Calculated properties

gas-phase dissociation AlMe(NCO)⁺ → Al(NCO) + CH3⁺ / ωB97M-V//ωB97X-D3(BJ) (remark: not checked against measurements) / 0 K dissociation energy: 4.45 eV
aminated m-HfO$_{2}$(001) with 3.8 bridging NH$_{2}$/nm² and 3.8 bridging OH/nm², surface Hf atom (bonded to 6 O, and to O of the adsorbate; 1.6 Å below the adsorbate-free surface's top heavy atom) beside reacted acetic acid (split into C2H3O2 (on Hf) and H (on N)), surface concentration Γ = 0.95 nm⁻² / r2SCAN+rVV10 (remark: the surface is metastable, as it has a lower form; other products may be lower) / d$_{min}$(Hf–O): 2.03 Å / max. Hf-O bond distance: 2.25 Å / bond length between surface Hf and adsorbate O: 2.27 Å
cubic CoSi$_{2}$ [Fm$\bar{3}$m], cobalt antisite on the silicon site (Co$_{Si}$) / DFT (PBEsol) / local magnetic moment of the Co defect atom, positive when parallel to the cell's total moment: 0.89 Bohr magnetons
pair of neutral K and Au atoms in vacuum, zero of energy at infinitely separated atoms, lowest electronic state obtained / scalar-relativistic LDA (remark: not checked against measurements) / pair interaction energy at an interatomic distance of 0.3 Å: 8603.9 eV / pair interaction energy at an interatomic distance of 0.35 Å: 5782.7 eV / pair interaction energy at an interatomic distance of 0.4 Å: 3995.2 eV / pair interaction energy at an interatomic distance of 0.45 Å: 2823.9 eV / pair interaction energy at an interatomic distance of 0.5 Å: 2047.4 eV / pair interaction energy at an interatomic distance of 0.6 Å: 1149.1 eV